Computed values

* bilayer of H-WSTe (S-W-Te from the bottom) on H-WSTe (Te-W-S from the bottom) in AbA BcB stacking, stacking listed bottom to top, anions in uppercase: HSE06 on r2SCAN+rVV10 geometries (remark: not checked against measurements) valence band maximum at the Γ point with respect to the top-surface vacuum level -3.941 eV, VBM weight on layer 1 from the bottom 47 %, VBM weight on layer 2 from the bottom 53 %, conduction band minimum at K relative to the top vacuum level -2.978 eV, fraction of the CBM state localized on layer 1 from the bottom 100 %, fraction of the CBM state localized on layer 2 from the bottom 0.00 %
* PtSSe(S-Pt-Se)/PtSe2 in AbC BcA stacking, PtSSe on top and its atoms listed from the bottom, stacking listed bottom to top, anions in uppercase, layers strained to a common in-plane lattice constant: rev-vdW-DF2 with spin-orbit coupling (remark: not checked against measurements) energy of the top of the valence band measured from the vacuum level on the upper side, at 0.24 of the distance from Γ to K -5.018 eV, VBM weight on layer 1 from the bottom 75 %, VBM weight on layer 2 from the bottom 25 %, CB minimum w.r.t. the vacuum above the top surface (k at 0.50 of Γ→M) -4.460 eV, fraction of the CBM state localized on layer 1 from the bottom 23 %, fraction of the CBM state localized on layer 2 from the bottom 77 %
* bilayer of GaSe-type GaInSe2 (Se-In-Ga-Se from the bottom) on ZrSe2 in AbC AccA stacking, stacking listed bottom to top, anions in uppercase, layers strained to a common in-plane lattice constant: rev-vdW-DF2 with spin-orbit coupling (remark: not checked against measurements) valence band maximum at the Γ point with respect to the top-surface vacuum level -5.451 eV, VBM weight on layer 1 from the bottom 94 %, VBM weight on layer 2 from the bottom 6 %, M-valley conduction band edge Ec relative to the vacuum level on the upper side -5.011 eV, fraction of the CBM state localized on layer 1 from the bottom 99 %, fraction of the CBM state localized on layer 2 from the bottom 1 %
* CuInP2Se6 monolayer with the CuInP2S6 prototype structure, at -4% biaxial strain, relaxed from a polar start, dipole pointing down: HSE06 on r2SCAN+rVV10 geometries (remark: not checked against measurements; it has no polar well) valence-band maximum (VBM) at K vs. vacuum above the slab -5.525 eV, E_CBM at Γ w.r.t. the vacuum above the top surface -3.672 eV
* 2L Al2Se3 (α-In2Se3 type, fourfold sides inward, AcBbA BcCaB), stacking listed bottom to top, anions in uppercase: LDA (remark: not checked against measurements) valence-band maximum (VBM) vs. vacuum above the slab -6.623 eV, CB edge position vs. top vacuum level -5.246 eV
* single quintuple layer of Ga2S2Se in the α-In2Se3 type with S-Ga-S-Ga-Se atomic sheets from the bottom, reversed form (fourfold metal above) on the polar form's lattice, polar form being the one with its fourfold metal below: r2SCAN+rVV10 (remark: not checked against measurements) valence band edge position EV relative to E_vac above the slab (at 0.32 of the path from Γ to M) -5.526 eV, M-valley conduction band edge Ec relative to the vacuum level on the upper side -3.237 eV
* MoSSe/MoSSe bilayer (AbA BcB, bottom layer S-Mo-Se, top layer Se-Mo-S, both read upward), P = 2 GPa along the layer normal, ABC notation starting at the bottom, uppercase for anion sites: LDA (remark: not checked against measurements) valence-band maximum (VBM) vs. vacuum above the slab -5.958 eV, CB edge position vs. top vacuum level -4.824 eV
* a bilayer of ZrSSe (S-Zr-Se from the bottom) in AbC BcA stacking, sites lettered from the bottom, anions in capitals: rev-vdW-DF2 with spin-orbit coupling (remark: not checked against measurements) valence band maximum at the Γ point with respect to the top-surface vacuum level -5.888 eV, VBM weight on layer 1 from the bottom 15 %, VBM weight on layer 2 from the bottom 85 %, M-valley conduction band edge Ec relative to the vacuum level on the upper side -5.520 eV, fraction of the CBM state localized on layer 1 from the bottom 64 %, fraction of the CBM state localized on layer 2 from the bottom 36 %
* AbC BaC-stacked ZrSSe on SnS2, with ZrSSe ordered S-Zr-Se from the bottom, stacking listed bottom to top, anions in uppercase, layers strained to a common in-plane lattice constant: optB86b-vdW (remark: not checked against measurements) valence-band maximum (VBM) vs. vacuum above the slab -5.929 eV, CB edge position vs. top vacuum level -5.450 eV
* SnSSe(S-Sn-Se)/SnSe2 in AbC BcA stacking, SnSSe on top and its atoms listed from the bottom, stacking listed bottom to top, anions in uppercase, layers strained to a common in-plane lattice constant: r2SCAN+rVV10 (remark: not checked against measurements) valence band edge position EV relative to E_vac above the slab (at 0.24 of the path from Γ to M) -5.967 eV, VBM weight on layer 1 from the bottom 100 %, VBM weight on layer 2 from the bottom 0.00 %, M-valley conduction band edge Ec relative to the vacuum level on the upper side -5.257 eV, fraction of the CBM state localized on layer 1 from the bottom 24 %, fraction of the CBM state localized on layer 2 from the bottom 76 %
* a bilayer of HfSSe (Se-Hf-S from the bottom) on HfSSe (S-Hf-Se from the bottom) in AbC AbC stacking, sites lettered from the bottom, anions in capitals: LDA (remark: not checked against measurements) valence-band maximum (VBM) vs. vacuum above the slab -5.759 eV, CB edge position vs. top vacuum level -5.335 eV